CrB-type HfAl
functional: DFT-r2SCAN
elongation of the Wulff polyhedron: 1.02
Wulff shape flatness: 1.03
Wulff area ratio A_{hkl}/A_total for the dominant form: 40 %
Wulff-averaged surface energy: 1.93 J/m^2
formation energy of a 5 nm nanoparticle: -0.168 eV per atom
equilibrium morphology sphericity: 0.95

TiTe3 in P21/m
functional: rev-vdW-DF2
elongation of the Wulff polyhedron: 2.19
Wulff shape flatness: 1.23
Wulff area ratio A_{hkl}/A_total for the dominant form: 35 %
Wulff-averaged surface energy: 0.32 J/m^2
formation energy of a 5 nm nanoparticle: -0.430 eV per atom
equilibrium morphology sphericity: 0.83

CaPb₃Se₄ in Cmmm
functional: r2SCAN+rVV10
elongation of the Wulff polyhedron: 1.01
Wulff shape flatness: 1.07
Wulff-averaged surface energy: 0.423 J/m^2
formation energy of a 5 nm nanoparticle: -0.967 eV per atom

Ba₃NiO₄ in R3̄c
functional: DFT-r2SCAN
elongation of the Wulff polyhedron: 1
Wulff shape flatness: 1.185
Wulff area ratio A_{hkl}/A_total for the dominant form: 51 %
Wulff-averaged surface energy: 0.67 J/m^2
formation energy of a 5 nm nanoparticle: -2.273 eV per atom
equilibrium morphology sphericity: 0.95

GdNiAl₂ in Cmcm
functional: DFT-r2SCAN
elongation of the Wulff polyhedron: 1.01
Wulff shape flatness: 1.167
Wulff area ratio A_{hkl}/A_total for the dominant form: 23 %
Wulff-averaged surface energy: 1.52 J/m^2
formation energy of a 5 nm nanoparticle: -0.421 eV per atom
equilibrium morphology sphericity: 0.96

KNi₂In₉ in P6/mmm
functional: r2SCAN+rVV10
elongation of the Wulff polyhedron: 1
Wulff shape flatness: 1.07
Wulff area ratio A_{hkl}/A_total for the dominant form: 48 %
Wulff-averaged surface energy: 0.71 J/m^2
formation energy of a 5 nm nanoparticle: -0.063 eV per atom
equilibrium morphology sphericity: 0.96

η-carbide-type Zr₄Pt₂O
functional: DFT-r2SCAN
elongation of the Wulff polyhedron: 1
Wulff shape flatness: 1
Wulff-averaged surface energy: 1.912 J/m^2
formation energy of a 5 nm nanoparticle: -1.282 eV per atom
equilibrium morphology sphericity: 0.99

PuCu₄Ga in Cmmm
functional: DFT-r2SCAN
elongation of the Wulff polyhedron: 1.09
Wulff shape flatness: 1.14
Wulff-averaged surface energy: 1.391 J/m^2
formation energy of a 5 nm nanoparticle: -0.027 eV per atom

L12 Cu3Au in Pm-3m
functional: DFT-r2SCAN
elongation of the Wulff polyhedron: 1
Wulff shape flatness: 1
Wulff area ratio A_{hkl}/A_total for the dominant form: 58 %
Wulff-averaged surface energy: 1.415 J/m^2
formation energy of a 5 nm nanoparticle: 0.105 eV per atom
equilibrium morphology sphericity: 0.94

Rb₂ZrSe₃ in C2/c
functional: r2SCAN+rVV10
elongation of the Wulff polyhedron: 1.03
Wulff shape flatness: 1.27
Wulff area ratio A_{hkl}/A_total for the dominant form: 22 %
Wulff-averaged surface energy: 0.33 J/m^2
formation energy of a 5 nm nanoparticle: -1.496 eV per atom
equilibrium morphology sphericity: 0.94

AgHg₂InSe₄ in Cm
functional: r2SCAN+rVV10
elongation of the Wulff polyhedron: 1.35
Wulff shape flatness: 1.04
Wulff area ratio A_{hkl}/A_total for the dominant form: 22 %
Wulff-averaged surface energy: 0.357 J/m^2
formation energy of a 5 nm nanoparticle: -0.266 eV per atom
equilibrium morphology sphericity: 0.94

Sc3IrAl3Si2 in P-62m
functional: DFT-r2SCAN
elongation of the Wulff polyhedron: 1.22
Wulff shape flatness: 1
Wulff area ratio A_{hkl}/A_total for the dominant form: 48 %
Wulff-averaged surface energy: 1.625 J/m^2
formation energy of a 5 nm nanoparticle: -0.712 eV per atom
equilibrium morphology sphericity: 0.96

MgSn₃ in Pm3̄m
functional: r2SCAN+rVV10
elongation of the Wulff polyhedron: 1
Wulff shape flatness: 1
Wulff area ratio A_{hkl}/A_total for the dominant form: 45 %
Wulff-averaged surface energy: 0.54 J/m^2
formation energy of a 5 nm nanoparticle: 0.151 eV per atom
equilibrium morphology sphericity: 0.98

Sc2Ti2O7 in C2/m
functional: DFT-r2SCAN
elongation of the Wulff polyhedron: 1.01
Wulff shape flatness: 1.08
Wulff area ratio A_{hkl}/A_total for the dominant form: 30 %
Wulff-averaged surface energy: 1.12 J/m^2
formation energy of a 5 nm nanoparticle: -3.443 eV per atom
equilibrium morphology sphericity: 0.929

Sc₃Pt₂In₃ in P6̄2m
functional: r2SCAN+rVV10
elongation of the Wulff polyhedron: 1
Wulff shape flatness: 1.05
Wulff area ratio A_{hkl}/A_total for the dominant form: 51 %
Wulff-averaged surface energy: 1.493 J/m^2
formation energy of a 5 nm nanoparticle: -0.723 eV per atom
equilibrium morphology sphericity: 0.95

Sr in Fm3̄m
functional: r2SCAN+rVV10
elongation of the Wulff polyhedron: 1
Wulff shape flatness: 1
Wulff-averaged surface energy: 0.381 J/m^2

Cs₂SrTa₂O₇ in I4/mmm
functional: DFT-r2SCAN
elongation of the Wulff polyhedron: 1
Wulff shape flatness: 8.2
Wulff area ratio A_{hkl}/A_total for the dominant form: 82 %

Y₆WO₁₂ in R3̄
functional: DFT-r2SCAN
elongation of the Wulff polyhedron: 1
Wulff shape flatness: 1.15
Wulff area ratio A_{hkl}/A_total for the dominant form: 64 %
Wulff-averaged surface energy: 1.006 J/m^2
formation energy of a 5 nm nanoparticle: -3.508 eV per atom
equilibrium morphology sphericity: 0.85

Y₃ReB₇ in Cmcm
functional: DFT-r2SCAN
elongation of the Wulff polyhedron: 1.01
Wulff shape flatness: 1.116
Wulff area ratio A_{hkl}/A_total for the dominant form: 40 %
Wulff-averaged surface energy: 2.09 J/m^2
formation energy of a 5 nm nanoparticle: -0.468 eV per atom
equilibrium morphology sphericity: 0.93

AgCuZnSiTe₄ in I4̄
functional: r2SCAN+rVV10
elongation of the Wulff polyhedron: 1
Wulff shape flatness: 1.12
Wulff area ratio A_{hkl}/A_total for the dominant form: 38 %
Wulff-averaged surface energy: 0.47 J/m^2
formation energy of a 5 nm nanoparticle: -0.075 eV per atom
equilibrium morphology sphericity: 0.95

Ni13Pt2 in P-1
functional: DFT-r2SCAN
elongation of the Wulff polyhedron: 1.09
Wulff shape flatness: 1.03
Wulff area ratio A_{hkl}/A_total for the dominant form: 16 %
Wulff-averaged surface energy: 2.032 J/m^2
formation energy of a 5 nm nanoparticle: 0.232 eV per atom
equilibrium morphology sphericity: 0.94

Ca₃MoO₆ in R3̄
functional: DFT-r2SCAN
elongation of the Wulff polyhedron: 1
Wulff shape flatness: 1
Wulff area ratio A_{hkl}/A_total for the dominant form: 41 %
Wulff-averaged surface energy: 0.98 J/m^2
formation energy of a 5 nm nanoparticle: -2.847 eV per atom
equilibrium morphology sphericity: 0.943

CaCdW2O8 in I-4
functional: r2SCAN+rVV10
elongation of the Wulff polyhedron: 1
Wulff shape flatness: 1.12
Wulff area ratio A_{hkl}/A_total for the dominant form: 35 %
Wulff-averaged surface energy: 0.83 J/m^2
formation energy of a 5 nm nanoparticle: -2.417 eV per atom
equilibrium morphology sphericity: 0.947

ScTiP in P4/nmm
functional: DFT-r2SCAN
elongation of the Wulff polyhedron: 1
Wulff shape flatness: 1.189
Wulff area ratio A_{hkl}/A_total for the dominant form: 43 %
Wulff-averaged surface energy: 1.58 J/m^2
formation energy of a 5 nm nanoparticle: -1.031 eV per atom
equilibrium morphology sphericity: 0.92